Y3MgPd4 (P4/mmm, no. 123) / r²SCAN / Mg-site Vzz: 0.21 ×10²¹ V/m² / quadrupole asymmetry parameter for magnesium: 0.00 / Mg NQCC (absolute value): 1.01 MHz / highest zero-field quadrupole resonance frequency of the Mg nuclei: 0.303 MHz / Pd-site Vzz: 3.78 ×10²¹ V/m² / quadrupole asymmetry parameter for palladium: 0.98
CaMnAl4SiO3(PO4)3(OH)5 (C2/m, no. 12) / r2SCAN+U / Ca-site Vzz: -3.05 ×10²¹ V/m² / quadrupole asymmetry parameter for calcium: 0.16 / Ca NQCC (absolute value): 3.01 MHz / highest zero-field quadrupole resonance frequency of the Ca nuclei: 0.643 MHz / Mn-site Vzz: -5.80 ×10²¹ V/m² / quadrupole asymmetry parameter for manganese: 0.24
RbFe2Cl8 (C2/m, no. 12) / r2SCAN+U+rVV10 / Rb-site Vzz: 2.33 ×10²¹ V/m² / quadrupole asymmetry parameter for rubidium: 0.59 / Rb NQCC (absolute value): 7.51 MHz / highest zero-field quadrupole resonance frequency of the Rb nuclei: 3.96 MHz / Fe-site Vzz: 5.17 ×10²¹ V/m² / quadrupole asymmetry parameter for iron: 0.27
Ti5B2Se (I4/mcm, no. 140) / r²SCAN / B-site Vzz: 0.39 ×10²¹ V/m² / quadrupole asymmetry parameter for boron: 0.45 / B NQCC (absolute value): 0.387 MHz / highest zero-field quadrupole resonance frequency of the B nuclei: 0.200 MHz / Se-site Vzz: 7.36 ×10²¹ V/m² / quadrupole asymmetry parameter for selenium: 0.00
Ba2Cu4USe6 (P2_1/c, no. 14) / r²SCAN / Ba-site Vzz: -6.35 ×10²¹ V/m² / quadrupole asymmetry parameter for barium: 0.49 / Ba NQCC (absolute value): 36.2 MHz / highest zero-field quadrupole resonance frequency of the Ba nuclei: 18.8 MHz
Cs3HTe (Pm-3m, no. 221) / r2SCAN+rVV10 / Cs-site Vzz: -4.65 ×10²¹ V/m² / quadrupole asymmetry parameter for cesium: 0.00 / Cs NQCC (absolute value): 0.386 MHz / highest zero-field quadrupole resonance frequency of the Cs nuclei: 0.083 MHz / H-site Vzz: 0.00 ×10²¹ V/m² / Te-site Vzz: 0.00 ×10²¹ V/m²
AuBi2Te (R-3m, no. 166) / r2SCAN+rVV10 / Bi-site Vzz: 15.9 ×10²¹ V/m² / quadrupole asymmetry parameter for bismuth: 0.00 / Bi NQCC (absolute value): 162 MHz / highest zero-field quadrupole resonance frequency of the Bi nuclei: 27.0 MHz / Te-site Vzz: 9.72 ×10²¹ V/m² / quadrupole asymmetry parameter for tellurium: 0.00
Pd4In3Al (P4/mmm, no. 123) / r²SCAN / Al-site Vzz: 0.62 ×10²¹ V/m² / quadrupole asymmetry parameter for aluminum: 0.00 / Al NQCC (absolute value): 2.21 MHz / highest zero-field quadrupole resonance frequency of the Al nuclei: 0.664 MHz
PaZrCo2 (Amm2) / r²SCAN / Zr-site Vzz: -1.57 ×10²¹ V/m² / quadrupole asymmetry parameter for zirconium: 0.21 / Zr NQCC (absolute value): 6.67 MHz / highest zero-field quadrupole resonance frequency of the Zr nuclei: 1.98 MHz
Ni3RhSi4 (Pm) / r²SCAN / Rh-site Vzz: -3.98 ×10²¹ V/m² / quadrupole asymmetry parameter for rhodium: 0.65
In2ZrNb2S6 (R32, no. 155) / r2SCAN+rVV10 / S-site Vzz: 2.48 ×10²¹ V/m² / quadrupole asymmetry parameter for sulfur: 0.69 / S NQCC (absolute value): 4.15 MHz / highest zero-field quadrupole resonance frequency of the S nuclei: 2.24 MHz
NaAgCuBr5 (C2/c, no. 15) / r2SCAN+U+rVV10 / Cu-site Vzz: -10.3 ×10²¹ V/m² / quadrupole asymmetry parameter for copper: 0.04 / Cu NQCC (absolute value): 54.8 MHz / highest zero-field quadrupole resonance frequency of the Cu nuclei: 27.4 MHz
Sc3MoC4 (Immm) / r²SCAN / Mo-site Vzz: 9.54 ×10²¹ V/m² / quadrupole asymmetry parameter for molybdenum: 0.27 / Mo NQCC (absolute value): 5.08 MHz / highest zero-field quadrupole resonance frequency of the Mo nuclei: 1.50 MHz / C-site Vzz: 1.97 ×10²¹ V/m² / quadrupole asymmetry parameter for carbon: 0.09
K4SrU3O12 (Im-3m, no. 229) / r²SCAN / K-site Vzz: 0.96 ×10²¹ V/m² / quadrupole asymmetry parameter for potassium: 0.00 / K NQCC (absolute value): 1.40 MHz / highest zero-field quadrupole resonance frequency of the K nuclei: 0.702 MHz / Sr-site Vzz: 0.00 ×10²¹ V/m² / U-site Vzz: 38.5 ×10²¹ V/m²
UAsSe4 (P2/m, no. 10) / r2SCAN+rVV10 / As-site Vzz: 4.90 ×10²¹ V/m² / quadrupole asymmetry parameter for arsenic: 0.99 / As NQCC (absolute value): 36.8 MHz / highest zero-field quadrupole resonance frequency of the As nuclei: 21.2 MHz
RbSr2Nb3O10 (P4/mmm, no. 123) / r²SCAN / Rb-site Vzz: 1.81 ×10²¹ V/m² / quadrupole asymmetry parameter for rubidium: 0.00 / Rb NQCC (absolute value): 5.85 MHz / highest zero-field quadrupole resonance frequency of the Rb nuclei: 2.92 MHz / Sr-site Vzz: 1.81 ×10²¹ V/m² / quadrupole asymmetry parameter for strontium: 0.00
NaTl2HgCl5 (Cmc2_1, no. 36) / r2SCAN+rVV10 / Na-site Vzz: -1.05 ×10²¹ V/m² / quadrupole asymmetry parameter for sodium: 0.99 / Na NQCC (absolute value): 2.63 MHz / highest zero-field quadrupole resonance frequency of the Na nuclei: 1.52 MHz
Tl3CdPu2S6 (C2/m, no. 12) / r2SCAN+rVV10 / Cd-site Vzz: -1.76 ×10²¹ V/m² / quadrupole asymmetry parameter for cadmium: 0.97
Sr2Pt2Ga (Immm, no. 71) / r²SCAN / Sr-site Vzz: -6.49 ×10²¹ V/m² / quadrupole asymmetry parameter for strontium: 0.49 / Sr NQCC (absolute value): 47.9 MHz / highest zero-field quadrupole resonance frequency of the Sr nuclei: 7.82 MHz / Ga-site Vzz: 8.65 ×10²¹ V/m² / quadrupole asymmetry parameter for gallium: 0.36
C9H6F3N (P2_1/c, no. 14) / r2SCAN+rVV10 / N-site Vzz: -7.88 ×10²¹ V/m² / quadrupole asymmetry parameter for nitrogen: 0.09 / N NQCC (absolute value): 3.89 MHz / highest zero-field quadrupole resonance frequency of the N nuclei: 3.01 MHz
ScAuGe (Pnma, no. 62) / r²SCAN / Sc-site Vzz: -1.16 ×10²¹ V/m² / quadrupole asymmetry parameter for scandium: 0.66 / Sc NQCC (absolute value): 6.18 MHz / highest zero-field quadrupole resonance frequency of the Sc nuclei: 1.26 MHz / Ge-site Vzz: 8.53 ×10²¹ V/m² / quadrupole asymmetry parameter for germanium: 0.39
YNiGa5 (P4/mmm, no. 123) / r²SCAN / Y-site Vzz: -0.28 ×10²¹ V/m² / quadrupole asymmetry parameter for yttrium: 0.00 / Ni-site Vzz: -1.12 ×10²¹ V/m² / quadrupole asymmetry parameter for nickel: 0.00 / Ni NQCC (absolute value): 4.40 MHz / highest zero-field quadrupole resonance frequency of the Ni nuclei: 2.20 MHz
C16H11ClO2 (P-1, no. 2) / r2SCAN+rVV10 / Cl-site Vzz: 34.2 ×10²¹ V/m² / quadrupole asymmetry parameter for chlorine: 0.08 / Cl NQCC (absolute value): 67.5 MHz / highest zero-field quadrupole resonance frequency of the Cl nuclei: 33.8 MHz
Cm2Sb (I4/mmm, no. 139) / r2SCAN+rVV10 / Sb-site Vzz: -0.49 ×10²¹ V/m² / quadrupole asymmetry parameter for antimony: 0.00 / Sb NQCC (absolute value): 6.42 MHz / highest zero-field quadrupole resonance frequency of the Sb nuclei: 1.93 MHz